[PET-MAD-S 1.6+D3(BJ) (machine-learned potential)] Ba1 F1 Na1 Te1 in P4/nmm: lowest optical phonon frequency at Γ (imaginary shown as negative) = 64.05 cm⁻¹
[MACE-MPA-0+D3(BJ) (machine-learned potential)] Ag2 Se1 Si1 Sr1 Te3 in P1: lowest optical phonon frequency at Γ (imaginary shown as negative) = 27.76 cm⁻¹
[PET-OMAD-S (machine-learned potential)] TiMo15 in Pm-3m: lowest optical phonon frequency at Γ (imaginary shown as negative) = 147.4 cm⁻¹
[Stillinger-Weber (force field)] Hg1 S2 Te1 Zn2 in Cm: lowest optical phonon frequency at Γ (imaginary shown as negative) = 72.88 cm⁻¹